r²SCAN+D3(BJ) gives a two-dimensional crystal of AlNaP2Se6 (space group C2) (2 monolayers) a cleavage energy of 0.3 J/m².
DFT-HSE06 gives RuSrPF (100) (space group P4/nmm) (d_slab = 6.0 Å) (remark: doubtful: it includes the strain energy of another functional's geometry) a surface energy of 1.3 J/m².
DFT-PBEsol gives the (110) surface plane of LaScPd2 intermetallic (space group P4/mmm) (d_slab = 9.5 Å) a density of states within about 0.2 eV of the Fermi level of 0.798 states/eV per atom.
DFT-HSE06 gives a (100) film of SrPd2Sb2 (about 14 Å thick, with Cu for the outermost Pd) a density of states within about 0.2 eV of the Fermi level of 0.322 states/eV per atom.